First-principles data

Au2 In3 Sn1 (P-4m2, #115) by r2SCAN -> ΔHf -0.26 eV atom⁻¹
TaPd2 (Immm) by r²SCAN+rVV10 -> ΔHf -0.47 eV atom⁻¹